Simulation summary

3-hexyne adsorbed on Ru(0001), with a quarter layer of O in hcp hollows (2×2) (coverage 0.99 per nm², intact) was studied in r²SCAN+rVV10, where its surface deformation energy equals 0.26 eV, its energy cost of distorting the adsorbate from its free geometry to its adsorbed geometry equals 3.08 eV, its ΔE_int of the deformed adsorbate and slab equals -6.62 eV and its non-local van der Waals contribution to the adsorption energy equals -0.80 eV.

CH₃CH₂CH₂CH₂* → CH₃CH₂CH₂CH* + H* on Mo(110) was studied in rev-vdW-DF2, where its d(C–H) at the transition state for the bond being cleaved equals 1.63 Å, its ν‡ (magnitude of the imaginary frequency, fixed slab) equals 1059 1/cm, its net adsorbate charge at the transition state from Bader analysis equals -0.77 e and its E_ZPE(TS) − E_ZPE(IS) equals -0.17 eV.

A C atom (bonded to 2 H, N and C) of gaseous ethylmethylamine (HNEtMe) (isolated molecule) was studied in RPBE ΔSCF on r²SCAN+rVV10 geometries, where its C 1s BE (vs. E_vac, one-point calibration to experiment) equals 291.26 eV and its ΔE_B(C 1s) relative to C bound to 4 H in CH₄(g) equals 0.42 eV.

Within r2SCAN, a Zn atom (bonded to 4 O; 2.95 Å from the defect) at an O vacancy (charge +2; the missing O was bonded to 3 In and 1 Zn; nearest metals In at 2.0 Å, In at 2.2 Å, In at 2.6 Å, Zn at 2.8 Å and Zn at 2.9 Å) in amorphous In-Zn oxide (In:Zn = 1:3) (remark: not checked against measurements; a learned potential made the glass; includes a lasting rearrangement of the glass; without the cell's charged background, about 0.2 eV higher per unit of positive charge; with the core hole its sign may differ) is found to have a Zn 1s XPS binding energy shift (initial-state approximation) referenced to the mean of all Zn sites in the defect-free film of 0.25 eV and an initial-state Zn 1s core-level shift (CLS) from the same atom's binding energy in the pristine structure of 0.28 eV.

the gas-phase dissociation SF3Cl⁻ → SF3⁻ + Cl was studied in ωB97M-V//ωB97X-D3(BJ) (remark: not checked against measurements), where its ΔE_diss(0 K) equals 1.69 eV.

Within PBEsol + Boltzmann transport with a constant mean free path, Y₃Os (Pnma, no. 62) (r2SCAN structure, axes c < a < b) (remark: not checked against measurements) is found to have a transverse ordinary magnetoresistance Δρ/ρ_0 (three-axis mean, B × mean free path = 100 T·nm) of 3.9 %, a transverse ordinary magnetoresistance Δρ/ρ_0 (three-axis mean, B × mean free path = 1000 T·nm) of 91 %, a three-axis-averaged longitudinal orbital magnetoresistance at Bλ = 100 T·nm of 2.3 % and a three-axis-averaged longitudinal orbital magnetoresistance at Bλ = 1000 T·nm of 41 %.

Within HISS, the N interstitial (Nᵢ) in ZnO (zinc oxide) (net spin 1 μB at charge +2 and 2 μB at charge +1, in a metastable form at charge +2) (remark: one charge is never the lowest (negative U); such values missed their lab check) is found to have an effective phonon frequency ħΩ for charge state +2 in the +2/+1 configuration coordinate diagram of 25 meV, a structural relaxation energy of the q = +1 state from the atomic positions of the q = +2 state of 1.60 eV, a S_HR in charge state +1, from the geometry of charge state +2 of 54, an effective phonon frequency ħΩ for charge state +1 in the +2/+1 configuration coordinate diagram of 27 meV and a luminescence band width at 0 K for capture of an electron by the defect with charge +2 of 0.53 eV.

An Al-site vacancy (VAl) in theta-alumina (charge +2, spin 3/2, on the Al site with 4 O at a mean 1.77 Å, about C1 symmetry, nucleus: Al with 6 O at 1.85 to 2.00 Å, 1.9 Å from the atom with the most spin, mean of 2 alike) was studied in DD-PBE0 on HSE06 geometries (remark: a lower, rearranged state exists; the state is in doubt; the ground state is unsure; the isotropic part lacks core polarization), where its isotropic hyperfine parameter a for ²⁷Al equals -7.97 MHz and its b(²⁷Al) = (A_∥ − A_iso)/2 equals 0.39 MHz.

A neutral Si atom on Ge's site in hydrogen-terminated Ge(001)-2×1 surface (1.28 nm² cell) was studied in rev-vdW-DF2//r²SCAN+rVV10 (remark: r2SCAN+rVV10 missed its lab check), where its E_seg, 9th → 6th layer (negative if favorable) equals 0.00 eV.

a 5-layer stack of WS2 in AbA CaC AcA CaC AbA stacking (sites lettered from the bottom, anions in capitals) was studied in HSE06 on r²SCAN+rVV10 geometries (remark: not checked against measurements), where its mean on-site electrostatic potential of layer 2 with respect to that of layer 1 (layers labeled from the bottom) equals 54.2 mV, its mean on-site electrostatic potential of layer 3 with respect to that of layer 2 (layers labeled from the bottom) equals 0.0 mV, its mean on-site electrostatic potential of layer 4 with respect to that of layer 3 (layers labeled from the bottom) equals 0.0 mV and its mean on-site electrostatic potential of layer 5 with respect to that of layer 4 (layers labeled from the bottom) equals -54.2 mV.

One H2O molecule in BPSG (Si₂₈B₆P₄O₇₅ model, Si:B:P = 14:3:2) (at one cell's bottleneck, in a ring of 7 Si, 1 B, 3 P and 11 O atoms, centred 2.12 Å from the nearest atom of the undisturbed glass, closest contact H to O 1.80 Å) was studied in transition-state theory on r²SCAN+rVV10 (remark: not checked against measurements; the glass is a bond-switching model; uncertain by an order of magnitude or more; a real film may be far more permeable), where its log10 permeability coefficient (mol m⁻¹ s⁻¹ Pa⁻¹) for that cell at 200 °C, dilute gas equals -14.8, its log10 permeability coefficient (mol m⁻¹ s⁻¹ Pa⁻¹) for that cell at 400 °C, dilute gas equals -14.9 and its log10 permeability coefficient (mol m⁻¹ s⁻¹ Pa⁻¹) for that cell at 900 °C, dilute gas equals -14.9.

An In atom (bonded to 5 O and 1 H; to 6 O without the defect; 2.25 Å from the defect) at an O vacancy holding two H (charge +2; as one H on metal and a hydroxyl; the missing O was bonded to 3 In; nearest metals In at 1.8 Å, In at 2.2 Å, In at 2.3 Å, In at 3.7 Å and In at 3.7 Å) in non-crystalline In-Ga oxide of metal composition In:Ga = 3:1 was studied in HSE06 on r²SCAN geometries (remark: such values missed their lab check, which had only other elements; a learned potential made the glass; the sign means little, as η is near 1), where its indium-115 quadrupolar coupling C_Q equals -150 MHz.

The ligand transfer F* + HCl → Cl* + HF, which hands Cl to a top Hf atom (originally bonded to 5 F and 3 O) on fluorinated m-HfO₂(1̄11), F areal density 18.3 × 10¹⁴ cm⁻² (1.31 nm² cell) was studied in rev-vdW-DF2//r²SCAN+rVV10 (remark: not checked against measurements; the starting site has a lower form; the surface is metastable, as it has a lower form), where its initial-state adsorption energy E_ads (negative values indicate binding) equals -0.28 eV.

The reaction Si-C + H2O → Si-OH + H-C of one molecule with one Si-C bond in silicon oxycarbide (amorphous, 9 at% C, 0 at% H, model formula Si₄₂C₁₀O₆₄) (at one 1.98 Å bond picked for a low product, with the attacked Si bonded to 3 O and 1 C, and the leaving C to 4 Si at angles of 108°, 108° and 120° to the bond, with the molecule beside it, before it reacts) was studied in r²SCAN+rVV10 (remark: the glass is a bond-switching model; other bonds change too), where its Si(attacked)–C(leaving) distance equals 1.98 Å, its d(Si–O) between the attacked atom and the O from the molecule equals 4.92 Å, its O–H distance (O from the molecule, H the transferred atom) equals 0.98 Å and its separation between the departing carbon and the hydrogen being transferred equals 5.19 Å.

Within r²SCAN+rVV10, BCl₃ on Si(100)-(2×1) where every dimer carries one OH on one atom and one H on the other, the OH always on the same side of the row (coverage 0.85 per nm², intact) (remark: at best metastable, as a reacted form is lower in r2SCAN+rVV10) is found to have a minimum B-O distance between adsorbate B and surface O of 1.52 Å, a shortest O-H···Cl hydrogen bond length, from surface H to acceptor Cl of 2.42 Å and a largest B-Cl bond length change upon adsorption of 0.125 Å.

Within r2SCAN, a Zn atom (bonded to 5 O; 3.69 Å from the defect) at an O vacancy holding one H (charge +1; as H on metal; the missing O was bonded to 1 In and 2 Zn; nearest metals Zn at 1.8 Å, In at 2.0 Å, Zn at 2.8 Å, Zn at 2.9 Å and Zn at 3.0 Å) in amorphous InGaZnO_x (In/Ga/Zn molar ratio 1/1/2) (remark: not checked against measurements; a learned potential made the glass; without the cell's charged background, about 0.2 eV higher per unit of positive charge; with the core hole its sign may differ) is found to have a Zn 1s XPS binding energy shift (initial-state approximation) referenced to the mean of all Zn sites in the defect-free film of 0.30 eV and an initial-state Zn 1s core-level shift (CLS) from the same atom's binding energy in the pristine structure of -0.03 eV.

Within r2SCAN, a freestanding (110) thin film (t = 0.67 nm) of W (tungsten) (Im3̄m, no. 229) (3 atomic layers, with 7 H atoms/nm² adsorbed in an ordered layer on the top face, 300 K, current along [001]) (remark: not checked against measurements) is found to have a width-normalized ballistic conductance at ΔE_F = -0.2 eV of 10.1 G₀/nm, a width-normalized ballistic conductance at ΔE_F = -0.1 eV of 9.05 G₀/nm, a width-normalized ballistic conductance at ΔE_F = +0.1 eV of 9.31 G₀/nm and a width-normalized ballistic conductance at ΔE_F = +0.2 eV of 10.6 G₀/nm.

Within ωB97X-D3(BJ), gaseous SiF(NMe2)3 (name: tris(dimethylamino)fluorosilane) is found to have a zero-point energy correction of 6.898 eV.

The reaction O-H* + Ru(EtCp)2 → O-Ru(EtCp)* + EtCpH (Ru(EtCp)2 = bis(ethylcyclopentadienyl)ruthenium) on amorphous Ta₂O₅ with 4.7 OH/nm² (1.27 nm² cell, gas at 10 Pa) was studied in transition-state theory on rev-vdW-DF2//r²SCAN+rVV10 (remark: this method missed its lab check on sticking probabilities; one patch of a glass that a learned potential made; the slab has a lower form), where its log10 of the net turnover frequency in s⁻¹ at 150 °C, neglecting competing reactions equals -6.9, its log10 of the net turnover frequency in s⁻¹ at 250 °C, neglecting competing reactions equals -5.7, its log10 of the net turnover frequency in s⁻¹ at 350 °C, neglecting competing reactions equals -5.1 and its log10 of the net turnover frequency in s⁻¹ at 450 °C, neglecting competing reactions equals -4.7.

gaseous GeCl2(SMe) (name: dichloro(methanethiolato)germanium) was studied in ωB97M-V//ωB97X-D3(BJ) (remark: not checked against measurements), where its adiabatic electron affinity EA_ad equals 3.40 eV.

A Zn atom (bonded to 4 O; 2.98 Å from the defect) at interstitial H (charge +1; as a hydroxyl; nearest metals Zn at 2.4 Å, Zn at 2.5 Å, Zn at 2.6 Å, Zn at 2.6 Å and Zn at 2.7 Å) in non-crystalline In-Zn oxide of metal composition In:Zn = 1:5 was studied in r2SCAN (remark: not checked against measurements; a learned potential made the glass; includes a lasting rearrangement of the glass; without the cell's charged background, about 0.2 eV higher per unit of positive charge; with the core hole its sign may differ), where its Zn 1s XPS binding energy shift (initial-state approximation) referenced to the mean of all Zn sites in the defect-free film equals -0.50 eV and its initial-state Zn 1s core-level shift (CLS) from the same atom's binding energy in the pristine structure equals 0.01 eV.

An O atom (neighbours Ga at 1.86 Å (which has 4 O), Ga at 1.97 Å (5 O), In at 2.11 Å (6 O); 2.4 Å from the defect) at an O vacancy (charge 0; the missing O was bonded to 2 Ga and 1 Zn; nearest metals Zn at 1.5 Å, Ga at 1.6 Å, Ga at 2.3 Å, Ga at 2.5 Å and Ga at 3.4 Å) in amorphous InGaZnO_x (In/Ga/Zn molar ratio 2/1/1) was studied in LAK with a full core hole on r²SCAN geometries (remark: such values missed their lab check; a learned potential made the glass), where its ΔE_onset (O K-edge XAS, relative to the same atom without the defect) equals -0.54 eV and its shift in the center of gravity of the O K-edge absorption relative to the same atom without the defect equals -0.26 eV.

Within binary-encounter-Bethe (BEB) theory on Hartree-Fock orbitals with an ωB97M-V threshold, gaseous Ta(NMe2)5 (name: pentakis(dimethylamido)tantalum (PDMAT)) (remark: not checked against measurements; Hartree-Fock's electronic state may differ from DFT's) is found to have a rate coefficient for ionization by electron impact (Maxwell–Boltzmann distribution, k_BT_e = 2 eV) of 1.5e-15 m³/s, a rate coefficient for ionization by electron impact (Maxwell–Boltzmann distribution, k_BT_e = 3 eV) of 9.8e-15 m³/s, a rate coefficient for ionization by electron impact (Maxwell–Boltzmann distribution, k_BT_e = 5 eV) of 5.7e-14 m³/s and a rate coefficient for ionization by electron impact (Maxwell–Boltzmann distribution, k_BT_e = 10 eV) of 2.9e-13 m³/s.

the elementary step SiCl₂* → SiCl* + Cl* on the Si-terminated (011) surface of IrSi (axes b < a < c) was studied in rev-vdW-DF2 (remark: this method missed its lab check), where its E_a from the adsorbed reactant equals 0.36 eV and its E_a,app (from the gas-phase reactant) equals -2.68 eV.

Within rev-vdW-DF2//r²SCAN+rVV10, tetraisopropoxohafnium adsorbed on a full inhibitor layer of aniline (bound by aniline → C6H6N* + ½ H2; 5.4 per nm²), less one molecule per cell, on clean Cu(111) (1.48 nm² cell) (remark: not checked against measurements) is found to have a molecular adsorption energy (negative if bound) of -0.79 eV.

Within r2SCAN, a Ga atom (bonded to 4 O; 3.86 Å from the defect) at interstitial H (charge -1; as H on metal; nearest metals In at 1.9 Å, In at 2.0 Å, Zn at 2.8 Å, In at 2.9 Å and Ga at 3.2 Å) in amorphous InGaZnO_x (In/Ga/Zn molar ratio 1/4/1) (remark: such values missed their lab check; a learned potential made the glass; usually not the lowest form at this charge) is found to have a C_Q(⁷¹Ga) of 15.8 MHz and an asymmetry η_Q of the quadrupole coupling tensor of 0.61.

the first transition state in the aqueous cleavage of the Y-O bond of Y(OH)2(H2O)-OY(OH)2(H2O) (a cluster model of Y2O3) by H2O2 (keeping its O-O bond) (3 further explicit waters, etchant at 1 mol/L, a path on which the metal first binds the new group; at this point: Y-O forms) was studied in ωB97M-V/SMD//B3LYP-D4, where its WBI(Y–O_leaving) equals 0.42, its IAO charge on the central Y atom equals 1.43 e, its IAO charge on the leaving O equals -0.83 e and its forming-bond Y–O Wiberg index equals 0.11.

Within r²SCAN+rVV10//rev-vdW-DF2, N₂H₄ on acac-precovered Ir(111) (3.1 acac/nm²) (1.61 nm² cell, acac: acetylacetonate) (remark: the same calculation in rev-vdW-DF2 missed its lab check on clean surfaces; the layer rearranges into a higher form than its reference, and a lower one may exist; the layer has a lower arrangement that the search missed; the search may have missed a lower arrangement of the layer; the clean surface's cell may differ in width) is found to have a change in adsorption energy relative to the clean surface (positive = weaker binding) of 0.13 eV.

An H atom (neighbours Ga at 1.68 Å (which has 4 O), Ga at 1.86 Å (3 O); nearest O at 2.48 and 2.60 Å) at an O vacancy holding one H (charge 0; as H on metal; the missing O was bonded to 3 Ga; nearest metals Ga at 1.5 Å, Ga at 1.8 Å, Ga at 2.1 Å, Ga at 3.2 Å and Ga at 3.7 Å) in amorphous Ga-Zn oxide (Ga:Zn = 5:1) was studied in HSE06 on r²SCAN geometries (remark: not checked against measurements; a learned potential made the glass; this form is never the stable one in HSE06), where its isotropic ¹H HFCC equals 192 MHz, its principal value of A(¹H) with the smallest magnitude equals 184 MHz, its principal value of A(¹H) with the second-largest magnitude equals 188 MHz and its ¹H hyperfine coupling tensor principal component (largest in magnitude) equals 204 MHz.

an added fluorine atom in amorphous WSi₂ (mean over cells, without zero-point energy) was studied in RPBE on rescaled r²SCAN geometries (remark: not checked against measurements; a cell of the glass isn't fully settled; an unconverged hop may be higher; for H in metallic glasses such barriers are mostly above the measured ones; a learned potential made the glass), where its E_a for permeation from F₂(g) per atom equals 0.06 eV.

gaseous CoH(OSiH2OSiH2OH)Cp(CO) was studied in ωB97X-D3(BJ), where its magnitude of the dipole moment equals 6.04 D.

Within CCSD(T)//ωB97X-D3(BJ), the gas-phase reaction NH3 + SiH(NH2)3 → H2 + Si(NH2)4 (second reactant: a molecular model of a hydride on nitride; surface modeled: silicon nitride) (remark: not checked against measurements) is found to have a ΔH_r(T = 298 K) of -63.7 kJ/mol.